DFT results

- ZnAs2 (space group #33): r²SCAN+D4 with independent particles and r²SCAN+D4's gap ion-clamped dielectric constant within the independent-particle approximation (IPA) 11.11, polarization anisotropy of the absorption onset 0.34 eV
- LiBaSb (space group #187): r²SCAN+rVV10 conduction-band density of states effective mass 1.24 m_0, smallest principal value of the conduction-band effective mass tensor 0.37 m_0, electron effective mass in the heaviest direction 1.01 m_0, energy separation to the next conduction band at the CBM 0.19 eV, density of states effective mass of holes mdh 0.64 m_0, lowest hole effective mass in any crystal direction 0.13 m_0